Al2S3 in R-3c, at 4 GPa; hybrid DFT (HSE06); computed lowest direct bandgap: 3.761 eV [experimental value: Al2S3 (α, P61) at ambient pressure: band gap = 4.1 eV (300 K)]
alpha-titanium, -1% uniaxial strain along [11-20]; DFT (LDA); density of electronic states g(E) within roughly 0.2 eV on either side of the Fermi level: 1.221 states/eV per atom; mean Fermi velocity ⟨vF⟩: 2.565 10⁵ m/s; total energy per atom referenced to zero strain: 0.618 meV per atom; uniaxial stress (tension positive): -0.910 GPa
NiPtRu2 in Cmmm, #65; HSE03; computed bandgap: 0.00 eV
Al2In3As3Sb2 in R3m, #160, -1.5% biaxial strain in the (10-10) plane; MACE-MPA-0 (machine-learned potential); total energy per atom referenced to zero strain: 3.554 meV per atom; half-trace of the in-plane stress tensor (compression negative): -1.292 GPa